According to r²SCAN+rVV10, CaH4I2O10·4H2O in C2/c, No. 15 has a ΔE(VB1–VB2) of 0.00 eV.